| Formula | Space group | System | Theory | Remark | Result | observed |
|---|---|---|---|---|---|---|
| ScAsS4 | P-1 | - | vdW-DF2 | - | atomic volume 25.0 Å³ per atom | - |
| Ir2CuZn | P4mm, No. 99 | (110) surface, 5.7 Å thin film | PET-OMAD-S (machine-learned potential) | - | γ_surf 2.37 J m-2 | - |
| ecandrewsite (zinc metatitanate) | - | (10-11) surface, 16.7 Å thin film | r2SCAN+D3(BJ)-ATM | - | γ_surf 1.46 J m-2 | - |
| tungsten tetrachloride oxide | I4, No. 79 | substitutional vanadium impurity at the W site, substitution level 1/5 | LDA+U | - | total spin magnetic moment of the cell 0.988 μ_B; largest single-site spin moment (m_max) 0.166 μ_B | - |
| KVCl6 | F-43m, No. 216 | neutral v_V, 32-atom cell, μ_i = μ_i(pure element) | r²SCAN | - | energy of formation 7.01 eV | - |
| YCuSTe | P21/c, No. 14 | (010) surface, 11.0 Å thin film | HSE | - | calculated E_g (direct) 1.114 eV | - |
| Ta4NbV3C4 | P3m1, No. 156 | neutral v_C (next to 3 Nb and 3 Ta), 48-atom simulation cell | r²SCAN | - | average outward movement of the atoms coordinating the defect site 0.015 Å; maximum host-atom displacement Δr_max 0.019 Å | - |
| Ge4S2SeTe | R3m, No. 160 | (11-20) surface, 3.9 Å thin film | r²SCAN | - | electron affinity χ 3.86 eV | - |
| Zr3Se | I-4, No. 82 | - | PET-OMat-S (machine-learned potential) | without LO-TO splitting | top zone-centre optical mode 222 cm^-1 | - |
| ZrSSe | Pnma, No. 62 | - | HSE | - | calculated largest eigenvalue gap in the neighborhood of the Fermi level 1.529 eV; calculated energy gap between occupied and unoccupied states 1.529 eV | ZrSSe (P-3m1): band gap 1.46 eV (single crystal, n-type, approximate) |
| ScZnVO4 | Imma, No. 74 | neutral Sc_V, 28-atom cell, μ_i = μ_i(pure element) | GGA-PBEsol | - | energy of formation -2.97 eV | - |
| L21 TiCu2Al | - | - | PBEsol+DMFT | - | calculated band gap 0.00 eV | - |
| LaRhNiSi2 | P4/nmm | (100) surface, 6.1 Å film | vdW-DF-cx | - | WF 3.98 eV | - |
| InGa2PSb2 | P3m1, No. 156 | Cd_Ga (site 1 of 4), substitution level 1/12 | r2SCAN+D3(BJ) | - | calculated energy gap between occupied and unoccupied states 0.000 eV | - |
| PbZnSeTe | - | In_Pb in a sheet, substitution level 1/9 | HSE | doubtful | electron affinity χ 5.04 eV | - |
| PtPdCu2 | Fm-3m, No. 225 | - | EAM (force field) | - | second-order elastic constant C11 129.4 GPa; second-order elastic constant C12 155.2 GPa; second-order elastic constant C44 83.08 GPa | - |
| SrAl2 | P6/mmm | (11-20) surface, 9.3 Å film | r²SCAN | - | density of states within about 0.2 eV of the Fermi energy 0.658 states/eV per atom | - |
| rutile MoO2 | P42/mnm | (110) surface, 3.5 Å film | r²SCAN | - | ⟨d_NN⟩ 1.946 Å; z_max − z_min of the slab's atomic positions 2.650 Å; minimum atomic pair distance r_min 1.894 Å | - |
| ScGaAlN3 | Cmc21, No. 36 | - | HSE | - | calculated largest eigenvalue gap in the neighborhood of the Fermi level 4.251 eV; calculated energy gap between occupied and unoccupied states 4.251 eV | - |
| AsTe | Fm-3m, No. 225 | - | GGA-PBEsol | - | calculated band gap 0.00 eV | - |
| RbCdZrF7 | Cmcm | Ba substituting for Rb, 1 in 4 | r²SCAN | - | a 6.845 Å; b lattice parameter 10.91 Å; cell parameter along the c axis 8.474 Å; mean dopant–neighbour distance over the 10 closest atoms 2.791 Å; atomic volume change ΔΩ/Ω_0 -1.929 % | - |
| Ag4Cu | Cmcm, No. 63 | (100) surface, 7.9 Å thin film | HSEsol | - | calculated band gap 0.00 eV | - |
| Mg2Cd2S3Te | Cmmm, No. 65 | neutral V_Te, 32-atom simulation cell | mBEEF | - | density of states within about 0.4 eV of the Fermi energy 0.066 states/eV per atom | - |
| YRu4Sn6 | I-42m | - | r²SCAN | - | atomic volume 21.0 Å³ per atom | - |